First-principles data

compound; symmetry; case; theory; remark; result
additional Co atom in phosphosilicate glass (PSG) containing one P atom for every eight Si atoms; -; averaged over the lowest-energy site in each cell; HSE06 on r2SCAN geometries; "not checked against measurements; the glass is a bond-switching model; charge or spin leaves the guest in some cells; an electronic state is unsure; inside a band"; (3+/2+) triple donor level above the valence band -0.98 eV
rhombohedral barium titanate; R3m; W interstitial defect; HSE06; "the guest may have taken a host atom's site; this charge state isn't settled"; "distance between W and its nearest neighbor O in the +6 charge state 1.82 Å; distance between W and its nearest neighbor O in the +5 charge state 1.83 Å; distance between W and its nearest neighbor O in the +3 charge state 1.86 Å; distance between W and its nearest neighbor O in the +2 charge state 1.86 Å"
monoclinic zirconia; -; substitutional Ca impurity at the Zr site neighboring a missing O atom, charge +1, spin 1/2, on the O site with 3 Zr at a mean 2.09 Å, about C1 symmetry, nucleus: O with 2 Zr at 2.15 to 2.25 Å and 1 Ca at 2.27 Å, with the most spin; r2SCAN on HSE06 geometries; "this charge is never the stable one; in a test radical the isotropic part was over 25% off the all-electron value"; "¹⁷O Fermi contact term -87.6 MHz; anisotropic part b of the ¹⁷O hyperfine interaction (A∥ = a_iso + 2b) -112 MHz"
the reaction SiH3N(CH3)2* → N(CH3)2* + SiH3* on Ni/Si-terminated NiSi(111) precovered with 8.6 CO per nm²; -; 1.16 nm² cell; rev-vdW-DF2; "this method missed its lab check on clean surfaces' barriers; the surface itself rearranges; the layer rearranges into a higher form than its reference, and a lower one may exist; only an estimate, as no saddle converged"; "energy barrier for the surface reaction from the adsorbed initial state 2.48 eV; transition-state energy referenced to the vapor-phase reactant 2.01 eV"
wurtzite aluminum nitride; P6_3mc; substitutional Be impurity at the Al site neighboring a substitutional Hf impurity at the Al site, charge -1, spin 1/2, about C1 symmetry, nucleus: Al with 4 N at 1.88 to 1.92 Å, 3.0 Å from the atom with the most spin; PBEsol on HSE06 geometries; the isotropic part lacks core polarization; "²⁷Al isotropic hyperfine coupling constant 13.2 MHz; axial part b of the aluminum-27 hyperfine interaction (A∥ = A_iso + 2b) 5.51 MHz"
non-crystalline In-Zn oxide of metal composition In:Zn = 5:1; -; "In atom (bonded to 5 O; to 6 O without the defect; 3.64 Å from the defect) at an O vacancy holding two H (charge 0; as two H on metals; the missing O was bonded to 3 In; nearest metals In at 1.8 Å, In at 2.2 Å, In at 2.3 Å, In at 3.1 Å and In at 3.3 Å)"; HSE06 on r2SCAN geometries; "such values missed their lab check, which had only other elements; a learned potential made the glass; includes a lasting rearrangement of the glass"; ¹¹⁵In NQCC (C_Q) 214 MHz
aqueous conversion of [Bi(CH3N5)2(OH)2(H2O)]⁺ (roughly square pyramidal, singlet, ligand bound by 2 ring N, protonated at ring N ×2) to [Bi(CH3N5)2(OH)2]⁺ (seesaw, singlet, ligand bound by 2 ring N, protonated at ring N ×2); -; "balanced by liquid water; ligand, in any protonation state: 5-aminotetrazolate"; PBE0-D3(BJ)/SMD//B3LYP-D4 with no outer waters; not checked against measurements; standard free energy change ΔG° at 25 °C -6.3 kJ mol⁻¹
water attack on the Si-O bond of Si(OH)2F-OH, assisted by H3PO4, in aqueous solution; -; 3 extra explicit H2O, [etchant] = 1 M, associative pathway; ωB97M-V/C-PCM//B3LYP-D4; this method missed its lab check; "Gibbs free energy change at 25 °C on going from the separated reactants to transition state 4 (breaking of the Si-O bond) 62.8 kJ mol⁻¹; free energy of the product complex with respect to the isolated reactants at 25 °C 15.3 kJ mol⁻¹"